| crystal | symmetry | system | method | remark | γ_surf [J m-2] |
|---|---|---|---|---|---|
| Ni6TlY12 | Im-3 | (110) slab | r2SCAN meta-GGA | - | 1.2 |
| MnAl3 | P-6m2 | (10-10) surface | r2SCAN meta-GGA | - | 1.3 |
| Co12Pt17 | I-43m | (211) surface | r2SCAN meta-GGA | - | 2.1 |
| CoGa8Sm2 | P4/mmm | (001) slab, spin-restricted | r2SCAN meta-GGA | - | 0.7 |
| Ca2HfO4 | Pbam | (101) surface | r2SCAN meta-GGA | - | 1.2 |
| chalcopyrite ZGP | I-42d | (110) slab | r2SCAN meta-GGA | - | 0.9 |
| ordered CdGeAs0.5P1.5 | C2 | (30-1) slab | r2SCAN+rVV10 | - | 0.8 |
| Ca2O4Pt | Cmmm | (010) slab | r2SCAN meta-GGA | - | 1.2 |
| TiTe3 (titanium tritelluride) | P2_1/m | (10-2) slab | r2SCAN+D4 | - | 0.2 |
| CoGa3 | P42/mnm | (001) surface, no spin | r2SCAN meta-GGA | - | 1.2 |
| Mg2Cd2TeSe3 | C2 | (101) surface | r2SCAN meta-GGA | - | 0.4 |
| AgCu2GeTe4 | I-42m | (114) surface | r2SCAN+rVV10 | - | 0.6 |
| ZrNiGe2 | P4/nmm | (101) surface, no spin | DFT (PBEsol) | - | 1.7 |
| Ge4Ni4Zr3 | Immm | (121) slab, spin-restricted | r2SCAN meta-GGA | - | 1.6 |
| SrAuGa | Pnma | (201) surface | r2SCAN+rVV10 | perhaps lowered by a distortion | 1.0 |
| Co2Si | Pnma | (013) surface | r2SCAN meta-GGA | - | 2.1 |